Calculated properties

* NaCaFeReO6 (space group P21): DFT (r2SCAN) enthalpy of formation -2.16 eV atom⁻¹
* TlCu23Ta8Se32 (space group P-42m): r²SCANh net magnetization 0.00 μB/atom
* (301) tetragonal Nd$_{2}$ScSi$_{2}$ surface (space group P4/mbm, tetragonal): DFT (r2SCAN) surface energy 1.32 J m-2
* tetragonal La$_{3}$Ir$_{2}$B$_{2}$N$_{3}$ (space group I4/mmm, tetragonal), neutral v$_{N}$ center: DFT (r2SCAN) change in net magnetic moment per vacancy 0.86 μ_B
* AgBiS2 (space group R-3m), (10-14) surface: the study of adsorption in HSE06+D4 (starting from r²SCAN+D4's structures) CO adsorption energy (HSE06+D4) -0.29 eV
* ThAl3 (space group P63/mmc), (10-10) surface: DFT (PBEsol) surface energy 1.37 J m-2
* Sr2MgAg2 (space group P4/mbm): DFT (r2SCAN) bulk modulus B 32 GPa
* tetragonal Cu$_{2}$ZnSnS$_{4}$ (space group I-42m, tetragonal), H$_{i}$ center: the study of a defect (r²SCAN, against HSE06's band edges) defect formation energy at mid-gap under the most favorable growth conditions 1.55 eV
* BiAs (space group R3m): r²SCANh net magnetization 0.00 μB/atom
* cubic CrIr$_{3}$ (space group Pm-3m, cubic): DFT (r2SCAN) net magnetization 0.33 μB/atom
* Ag16CdB15Se32 (space group I-4): r²SCANh mean atomic volume 19.5 Å^3/atom
* NaPt2Se3 (space group P63mc): the study of doping limits (r²SCAN+rVV10, against HSE06's band edges) n-type doping limit below the conduction band minimum 0.06 eV, p-type Fermi level limit above E$_{v}$ 0.43 eV, higher of the two doping limits, each measured into the gap from its band edge 0.43 eV
* orthorhombic CdSeO$_{3}$ (space group Pnma, orthorhombic): r²SCAN+rVV10 bulk modulus B 90 GPa
* trigonal Mg$_{3}$Nb$_{6}$O$_{11}$ (space group P-3m1, trigonal): DFT (r2SCAN) enthalpy of formation -2.68 eV atom⁻¹
* Zr7O8N4 (space group P1), interstitial B: DFT (r2SCAN) change in total magnetic moment of the cell on adding one B atom 0.00 μ_B
* monoclinic Cs$_{3}$FeO$_{3}$ (space group P2$_{1}$/c, monoclinic): hybrid DFT (HSE06) theoretical smallest direct gap 3.33 eV, D$_{calc}$ 4.93 g/cm³, E$_{compound}$ − E$_{competing}$ phases -6 meV/atom
* orthorhombic Zn$_{5}$Te$_{4}$S (space group Imm2, orthorhombic): hybrid DFT (HSE06) theoretical smallest direct gap 1.99 eV
* monoclinic ScHf$_{5}$N$_{5}$ (space group C2/m, monoclinic): r²SCAN+rVV10 crystal elongation from the Wulff construction 1.01, Wulff shape flatness 1.02, fractional area of the dominant set of symmetry-equivalent faces on the Wulff polyhedron 32 %, weighted surface energy of the Wulff shape 2.04 J m-2, formation energy of a 5 nm nanoparticle -1.665 eV atom⁻¹, degree of sphericity of the equilibrium crystal habit 0.83
* La2MgGeO6 (space group R-3): derived from HSE06, and from the study of doping limits (r²SCAN, against HSE06's band edges) energy difference between the n-type and p-type doping limits 2.67 eV
* (001) monoclinic Sb$_{2}$TeS$_{5}$ surface (space group P2$_{1}$/m, monoclinic): r²SCAN+rVV10 surface energy 0.20 J m-2
* YMoO3 (space group Pnma): r²SCAN+U D$_{calc}$ 6.25 g/cm³, E$_{compound}$ − E$_{competing}$ phases -11 meV/atom
* monoclinic AgBiCl$_{4}$ (space group P2/c, monoclinic): DFT (r2SCAN) enthalpy of formation -0.99 eV atom⁻¹
* monoclinic HgO$_{2}$ (space group C2/m, monoclinic): hybrid DFT (HSE06) net magnetization 0.00 μB/atom
* tetragonal La$_{2}$MoO$_{6}$ (space group I4$_{1}$/acd, tetragonal): DD-r²SCANH with spin-orbit coupling lowest direct band-to-band transition energy minus band gap in DD-r2SCANH 0.13 eV